Calculated properties

Formula & Method & Interfacial work of separation [J m-2] & Smallest cross-interface atomic separation [Å] & Work function of PdAs2 minus that of La2BiO2 [eV] \\
\hline
Pa-3 PdAs2(111) on I4/mmm La2BiO2(101) & r2SCAN+rVV10 & 1.43 & 2.18 & 2.58 \\